DFT results

At the DD-PBE0 on HSE06 geometries level, F on O's site next to Zn on In's site in bixbyite In2O3 (Ia-3) (charge +1, spin 1/2, on the In site with 6 O at a mean 2.19 Å, about C1 symmetry, nucleus: O with 1 Zn at 2.05 Å and 3 In at 2.24 to 2.39 Å, 2.57 Å from the atom with the most spin) shows an a_iso(¹⁷O) of -43.6 MHz, a ¹⁷O anisotropic HFCC A_aniso (A∥ = A_iso + 2A_aniso) of -65.9 MHz, an e²qQ/h for ¹⁷O of -7.62 MHz and an atomic spin population (Voronoi partitioning) of 0.415 electrons.
At the PBEsol on HSE06 geometries level, Os_Ti in rutile (titanium dioxide) (charge -1, spin 1/2, about C2h symmetry, nucleus: O with 2 Ti at 1.89 to 1.95 Å and 1 Os at 2.02 Å, 2.02 Å from the atom with the most spin, mean of 2 alike) shows an a_iso(¹⁷O) of -0.58 MHz, a ¹⁷O anisotropic HFCC A_aniso (A∥ = A_iso + 2A_aniso) of -8.23 MHz, an e²qQ/h for ¹⁷O of -3.39 MHz and an atomic spin population (Voronoi partitioning) of 0.060 electrons.
At the HSE level, Ta on Hf's site next to Y on Hf's site in monoclinic HfO2 (P21/c) (charge -1, spin 1/2, about C1 symmetry, nucleus: O with 3 Hf at 2.11 to 2.28 Å and 1 Ta at 2.21 Å, 2.21 Å from the atom with the most spin) shows an a_iso(¹⁷O) of 0.39 MHz, a ¹⁷O anisotropic HFCC A_aniso (A∥ = A_iso + 2A_aniso) of -3.92 MHz, an atomic spin population (Voronoi partitioning) of 0.040 electrons and a p-projected spin magnetization within the atom's PAW sphere of 0.008 electrons.
According to r²SCAN on HSE06 geometries, La on Zr's site next to Sc on Zr's site in monoclinic ZrO2 (P21/c) (charge -1, spin 1/2, about C1 symmetry, nucleus: O with 3 Zr at 2.05 to 2.15 Å, 4.91 Å from the atom with the most spin) (remark: this charge is never the stable one; in a test radical the isotropic part was over 25% off the all-electron value) has an a_iso(¹⁷O) of -4.09 MHz and a ¹⁷O anisotropic HFCC A_aniso (A∥ = A_iso + 2A_aniso) of -3.40 MHz.
At the HSE level, the C_O–Ge_Al complex in sapphire (alumina) (charge +1, spin 1, about C1 symmetry, nucleus: O with 4 Al at 1.86 to 2.00 Å, 2.68 Å from the atom with the most spin) shows an a_iso(¹⁷O) of -12.1 MHz, a ¹⁷O anisotropic HFCC A_aniso (A∥ = A_iso + 2A_aniso) of -3.78 MHz, an e²qQ/h for ¹⁷O of 2.20 MHz, an asymmetry of the EFG tensor of 0.48, an atomic spin population (Voronoi partitioning) of 0.044 electrons and a s-orbital spin population in the atom's PAW sphere of 0.003 electrons.
According to r²SCAN on HSE06 geometries, the O_N–O_N complex in wurtzite aluminum nitride (charge +1, spin 1/2, about Cs symmetry, nucleus: O with 4 Al at 1.87 to 2.00 Å, part of the defect, 2.0 Å from the atom with the most spin, mean of 2 alike) (remark: this charge is never the stable one; in a test radical the isotropic part was over 25% off the all-electron value) has an a_iso(¹⁷O) of -178 MHz and a ¹⁷O anisotropic HFCC A_aniso (A∥ = A_iso + 2A_aniso) of -9.46 MHz.
According to r²SCAN on HSE06 geometries, the O_P–Si_Ga complex in cubic gallium phosphide (charge -1, spin 1/2, about C1 symmetry, nucleus: O with 1 Si at 1.60 Å and 1 Ga at 1.94 Å, part of the defect, 2.87 Å from the atom with the most spin) (remark: this charge is never the stable one; rough, as it's sensitive to the k-mesh; in a test radical the isotropic part was over 25% off the all-electron value) has an a_iso(¹⁷O) of -12.8 MHz and a ¹⁷O anisotropic HFCC A_aniso (A∥ = A_iso + 2A_aniso) of -2.92 MHz.
At the HSE level, the C_O–Si_Ga complex in β-gallium oxide (charge 0, spin 1/2, on the Ga site with 4 O at a mean 1.84 Å and the O site with 3 Ga at a mean 1.87 Å, about C1 symmetry, nucleus: O with 1 Si at 1.67 Å and 2 Ga at 2.01 to 2.06 Å, 2.8 Å from the atom with the most spin) shows an a_iso(¹⁷O) of -9.39 MHz, a ¹⁷O anisotropic HFCC A_aniso (A∥ = A_iso + 2A_aniso) of -3.90 MHz, an e²qQ/h for ¹⁷O of 4.62 MHz, an asymmetry of the EFG tensor of 0.63, an atomic spin population (Voronoi partitioning) of 0.023 electrons and a s-orbital spin population in the atom's PAW sphere of 0.001 electrons.
According to DD-PBE0 on HSE06 geometries, Ti_Hf in hafnium silicate (I41/amd, tetragonal) (charge -2, spin 1, about Cs symmetry, nucleus: O with 1 Si at 1.60 Å, 1 Hf at 2.15 Å and 1 Ti at 2.19 Å, 2.19 Å from the atom with the most spin, mean of 2 alike) has an a_iso(¹⁷O) of 1.51 MHz, a ¹⁷O anisotropic HFCC A_aniso (A∥ = A_iso + 2A_aniso) of 0.46 MHz, an e²qQ/h for ¹⁷O of -2.82 MHz and an atomic spin population (Voronoi partitioning) of 0.025 electrons.
According to PBEsol on HSE06 geometries, Mn_Ti in antiferrodistortive strontium titanate (charge 0, spin 3/2, about C1 symmetry, nucleus: O with 1 Mn at 1.86 Å, 1 Ti at 2.07 Å and 4 Sr at 2.68 to 2.76 Å, 1.86 Å from the atom with the most spin, mean of 2 alike) (remark: some of the distortion may be the host's own; its structure isn't quite that of the measured centre) has an a_iso(¹⁷O) of -0.08 MHz, a ¹⁷O anisotropic HFCC A_aniso (A∥ = A_iso + 2A_aniso) of 3.81 MHz, an e²qQ/h for ¹⁷O of -4.32 MHz and an atomic spin population (Voronoi partitioning) of 0.072 electrons.
At the r²SCAN on HSE06 geometries level, the Si_Y–H_i complex in cubic yttrium oxide (Ia-3, cubic) (charge +1, spin 1/2, on the Y site with 6 O at a mean 2.28 Å, about C1 symmetry, nucleus: O with 3 Y at 2.20 Å, 2.9 Å from the atom with the most spin) (remark: this charge is never the stable one; in a test radical the isotropic part was over 25% off the all-electron value) shows an a_iso(¹⁷O) of -21.9 MHz and a ¹⁷O anisotropic HFCC A_aniso (A∥ = A_iso + 2A_aniso) of -4.85 MHz.
According to r²SCAN on HSE06 geometries, the Li_Zn–S_O complex in wurtzite zinc oxide (P63mc, hexagonal) (charge 0, spin 1/2, about Cs symmetry, nucleus: O with 1 Li at 1.87 Å and 3 Zn at 1.94 to 1.95 Å, 3.19 Å from the atom with the most spin, mean of 2 alike) (remark: this charge is never the stable one; in a test radical the isotropic part was over 25% off the all-electron value) has an a_iso(¹⁷O) of -10.6 MHz and a ¹⁷O anisotropic HFCC A_aniso (A∥ = A_iso + 2A_aniso) of -9.20 MHz.
At the PBEsol on HSE06 geometries level, the C_N–P_Si complex in sinoite (disilicon dinitride oxide) (charge -1, spin 1/2, about C1 symmetry, nucleus: O with 2 Si at 1.60 to 1.62 Å, 3.87 Å from the atom with the most spin) (remark: this charge is never the stable one) shows an a_iso(¹⁷O) of -8.53 MHz, a ¹⁷O anisotropic HFCC A_aniso (A∥ = A_iso + 2A_aniso) of -0.61 MHz, an e²qQ/h for ¹⁷O of -4.92 MHz and an atomic spin population (Voronoi partitioning) of 0.008 electrons.
At the r²SCAN on HSE06 geometries level, the B_Mg–V_O complex in B1 magnesium oxide (charge +2, spin 1/2, about Cs symmetry, nucleus: O with 6 Mg at 2.06 to 2.17 Å, 3.67 Å from the atom with the most spin, mean of 2 alike) (remark: in a test radical the isotropic part was over 25% off the all-electron value) shows an a_iso(¹⁷O) of -17.3 MHz and a ¹⁷O anisotropic HFCC A_aniso (A∥ = A_iso + 2A_aniso) of -3.16 MHz.
At the HSE level, Ir_i in alpha-quartz silica (P3221, trigonal) (charge +2, spin 1/2, about C1 symmetry, nucleus: O with 2 Si at 1.68 Å and 1 Ir at 2.01 Å, 2.01 Å from the atom with the most spin) shows an a_iso(¹⁷O) of -2.39 MHz, a ¹⁷O anisotropic HFCC A_aniso (A∥ = A_iso + 2A_aniso) of -2.21 MHz, an e²qQ/h for ¹⁷O of 6.66 MHz, an asymmetry of the EFG tensor of 0.22, an atomic spin population (Voronoi partitioning) of 0.016 electrons and a p-projected spin magnetization within the atom's PAW sphere of 0.002 electrons.
At the r²SCAN on HSE06 geometries level, Al on Si's site next to interstitial H in ZrSiO4 (I41/amd) (charge +1, spin 1/2, about C1 symmetry, nucleus: O with 1 Si at 1.63 Å and 2 Zr at 2.12 to 2.33 Å, 2.85 Å from the atom with the most spin) (remark: in a test radical the isotropic part was over 25% off the all-electron value) shows an a_iso(¹⁷O) of -5.03 MHz and a ¹⁷O anisotropic HFCC A_aniso (A∥ = A_iso + 2A_aniso) of -5.78 MHz.
According to PBEsol on HSE06 geometries, the Al_Zr–Ga_Hf complex in HZO (Pc, monoclinic) (polar orthorhombic phase, Hf and Zr in alternate (001) planes, charge -1, spin 1/2, about C1 symmetry, nucleus: O with 2 Zr at 2.01 to 2.24 Å and 1 Hf at 2.13 Å, 2.63 Å from the atom with the most spin) (remark: this charge is never the stable one) has an a_iso(¹⁷O) of -8.73 MHz, a ¹⁷O anisotropic HFCC A_aniso (A∥ = A_iso + 2A_aniso) of -15.5 MHz, an e²qQ/h for ¹⁷O of 1.66 MHz and an atomic spin population (Voronoi partitioning) of 0.097 electrons.
At the HSE level, the F_O–N_O complex in tetragonal germanium dioxide (charge +1, spin 1/2, about C2v symmetry, nucleus: O with 3 Ge at 1.88 to 1.91 Å, 3.18 Å from the atom with the most spin, mean of 2 alike) shows an a_iso(¹⁷O) of 0.44 MHz, a ¹⁷O anisotropic HFCC A_aniso (A∥ = A_iso + 2A_aniso) of -0.73 MHz, an e²qQ/h for ¹⁷O of 7.92 MHz, an asymmetry of the EFG tensor of 0.10, an atomic spin population (Voronoi partitioning) of 0.003 electrons and a p-projected spin magnetization within the atom's PAW sphere of 0.002 electrons.